compound & symmetry & theory & result \\
\hline
Ta$_3$Mn$_4$Ga & No. 123 & r2SCAN meta-GGA & ρλ along the worst axis 113 ×10⁻¹⁶ Ω m²; current spin polarization -1 % \\
ScZr2Zn2 & Cmcm & r2SCAN meta-GGA & ρλ along the worst axis 46.2 ×10⁻¹⁶ Ω m² \\
PtCu$_4$Au$_4$ & No. 139 & r2SCAN meta-GGA & ρλ along the worst axis 12.4 ×10⁻¹⁶ Ω m² \\
Y$_3$Mg$_3$PtCuAg & No. 174 & r2SCAN meta-GGA & ρλ along the worst axis 19.4 ×10⁻¹⁶ Ω m² \\
FePd$_4$Au$_5$ & No. 12 & r2SCAN meta-GGA & ρλ along the worst axis 16.7 ×10⁻¹⁶ Ω m²; current spin polarization 43 % \\
NbV8Al2 & C2/m & r2SCAN meta-GGA & ρλ along the worst axis 29.7 ×10⁻¹⁶ Ω m² \\
SrZn2Al2 & I4/mmm & r2SCAN meta-GGA & ρλ along the worst axis 15.1 ×10⁻¹⁶ Ω m² \\
TmCu2Ge2 & #139 & r2SCAN meta-GGA & ρλ along the worst axis 20.4 ×10⁻¹⁶ Ω m² \\
Ba$_2$Pt$_6$GaSb & No. 12 & r2SCAN meta-GGA & ρλ along the worst axis 59.9 ×10⁻¹⁶ Ω m² \\
La2PtZn2 & C2/m & r2SCAN meta-GGA & ρλ along the worst axis 26.0 ×10⁻¹⁶ Ω m² \\
AgAu6Al & P4/mmm & r2SCAN meta-GGA & ρλ along the worst axis 10.3 ×10⁻¹⁶ Ω m² \\
Ca2PdPt2 & C2/c & r2SCAN meta-GGA & ρλ along the worst axis 39.0 ×10⁻¹⁶ Ω m² \\
CaSc$_2$Ni$_2$ & No. 127 & r2SCAN meta-GGA & ρλ along the worst axis 16.0 ×10⁻¹⁶ Ω m² \\
BiAuTe & No. 156 & r2SCAN+rVV10 & ρλ along the worst axis 17.8 ×10⁻¹⁶ Ω m² \\
Zr5Zn & Cmmm & r2SCAN meta-GGA & ρλ along the worst axis 19.1 ×10⁻¹⁶ Ω m² \\
CoS & P4/nmm & r2SCAN+rVV10 & ρλ along the worst axis 335 ×10⁻¹⁶ Ω m² \\
Y2Rh3AuGe4 & P-4m2 & r2SCAN meta-GGA & ρλ along the worst axis 43.4 ×10⁻¹⁶ Ω m²; current spin polarization 7 % \\
TiV2Si6 & C222 & r2SCAN meta-GGA & ρλ along the worst axis 21.6 ×10⁻¹⁶ Ω m² \\
Sc$_2$Pt$_2$Ga$_3$Ge & No. 8 & r2SCAN meta-GGA & ρλ along the worst axis 40.9 ×10⁻¹⁶ Ω m² \\
Y$_5$GaAl$_2$ & No. 140 & r2SCAN meta-GGA & ρλ along the worst axis 63.0 ×10⁻¹⁶ Ω m²; current spin polarization 8 % \\
LaMgZn2Ge2 & P-3m1 & r2SCAN meta-GGA & ρλ along the worst axis 36.4 ×10⁻¹⁶ Ω m² \\
Sr2PdGa3Sn4 & P-4m2 & r2SCAN meta-GGA & ρλ along the worst axis 89.6 ×10⁻¹⁶ Ω m² \\
Sc$_4$In$_5$Ga$_2$ & No. 10 & r2SCAN meta-GGA & ρλ along the worst axis 42.7 ×10⁻¹⁶ Ω m² \\
Ti$_5$MnIr$_4$ & No. 123 & r2SCAN meta-GGA & ρλ along the worst axis 32.6 ×10⁻¹⁶ Ω m² \\